First-principles data

| Compound | Space group | Case | Method | Result |
|---|---|---|---|---|
| LiAuP₂ | #9 | neutral point defect V_P (4-fold site), supercell of 32 atoms | HSE06 hybrid DFT | theoretical largest energy gap near the Fermi level 0.852 eV; theoretical E_gap (HOMO-LUMO) 0.000 eV |
| YCuSe₂ | #156 | neutral point defect Hᵢ, supercell of 36 atoms | r2SCAN meta-GGA | theoretical largest energy gap near the Fermi level 1.097 eV |
| AgCd₂AlTe₄ | #121 | - | DD-RSH-CAM | theoretical largest energy gap near the Fermi level 1.964 eV; theoretical E_gap (HOMO-LUMO) 1.964 eV |
| Hf₂Zr₂S₇Se | #156 | - | HSE06+D3(BJ) | theoretical largest energy gap near the Fermi level 1.173 eV; theoretical E_gap (HOMO-LUMO) 1.173 eV |
| GeSi₁₃ | #8 | point defect As_Si (site 7 of 7), 1 of 65 replaced | HSE06 hybrid DFT | theoretical largest energy gap near the Fermi level 1.012 eV; theoretical E_gap (HOMO-LUMO) 0.000 eV |
| LiP | #14 | - | DD-PBE0 | theoretical largest energy gap near the Fermi level 1.379 eV; theoretical E_gap (HOMO-LUMO) 1.379 eV |
| CsNa₂H₂F | #71 | neutral point defect V_H, supercell of 30 atoms | GW (G0W0 from r²SCAN) | theoretical largest energy gap near the Fermi level 2.379 eV; theoretical E_gap (HOMO-LUMO) 2.269 eV |
| SrCaPI | #160 | point defect Br_I, 14.3% Br-doped | MS1 | theoretical largest energy gap near the Fermi level 2.124 eV; theoretical E_gap (HOMO-LUMO) 2.124 eV |